crystal; symmetry; system; theory; workfunction [eV]
(11-20) Ta2IrPtGaGe surface; R3m, rhombohedral; -; r2SCAN; 4.48
(110) Tl5Cu4Sc10S20 surface; Cmcm, orthorhombic; -; r2SCAN+rVV10; 4.86
(010) Nb5MoTe4 surface; Cmmm, orthorhombic; -; r2SCAN+rVV10; 3.95
NiSn; C2/m; (010) surface, no spin; r2SCAN; 4.58
(01-16) Au5Bi2Sb4 surface; P-3m1, trigonal; -; LDA; 4.63
(110) Ta2ReCo surface; Fm-3m, cubic; -; r2SCAN; 4.66
(321) CsCl-type LaTl surface; Pm-3m, cubic; -; r2SCAN+rVV10; 3.12
(001) TaSe3 surface; P21/m, monoclinic; -; r2SCAN+rVV10; 5.60
(0001) CsSc4SnO2Te2 surface; P-3m1, trigonal; -; r2SCAN; 2.26
(10-13) Lu2C surface; P-3m1, trigonal; -; r2SCAN; 3.51
(310) MnPd4 surface; I4/m, tetragonal; -; r2SCAN; 4.76
(010) MgPdPtPb surface; Cmcm, orthorhombic; -; PBEsol; 4.17
Hf4GaSn2N2; P63/mmc; (0001) surface; r2SCAN; 4.97
(114) Pt2NiAl surface; I4/mmm, tetragonal; -; r2SCAN+rVV10; 4.81
(331) ScVOs2 surface; Fm-3m, cubic; -; r2SCAN; 4.06
(111) L21 Co2TaGa surface; -; -; r2SCAN; 4.75
(310) ScCuAl2 surface; Fm-3m, cubic; -; r2SCAN; 3.75
(0001) Al3W4N8 surface; P63/mmc, hexagonal; -; r2SCAN; 4.46
(210) Ta6NiRh surface; Pm-3, cubic; no spin; r2SCAN; 4.40
(120) LaAs2 surface; P21/c, monoclinic; -; PBEsol; 3.68
Ba3Pt7Au8; Cmmm; (111) surface; r2SCAN; 3.93
(001) Mn2C surface; I41/amd, tetragonal; -; r2SCAN; 4.42
Al3Si; Pm-3m; (111) surface; r2SCAN; 4.09
(0001) Ti5Ge2Ta2N10 surface; P-3m1, trigonal; -; r2SCAN; 5.45
(0001) RbHf3N4 surface; R-3m, rhombohedral; -; r2SCAN; 2.53
MgAl2SnN4; P-421c; (101) surface; r2SCAN; 4.86
BaLaSe2; R-3m; (10-14) surface; r2SCAN; 2.00
(0001) TaW3N6 surface; P-31m, trigonal; -; r2SCAN; 7.17
(321) Pt3Ga3Ge4 surface; Im-3m, cubic; -; r2SCAN; 4.50
(0001) Zr8Sn2N7 surface; P-3m1, trigonal; -; r2SCAN+rVV10; 5.14
(110) Os2TaSi surface; Fm-3m, cubic; -; r2SCAN; 4.68
(02-1) Ni8GeSi7 surface; P-1, triclinic; no spin; r2SCAN; 4.94